r2SCAN+rVV10 predicts that orthorhombic W₂C(101) covered by β′-NbRu(101) has an ideal work of separation (W_sep) of 4.81 J m⁻², a minimum interfacial distance of 2.10 Å and a work function difference (NbRu minus W₂C) of -0.0725 eV.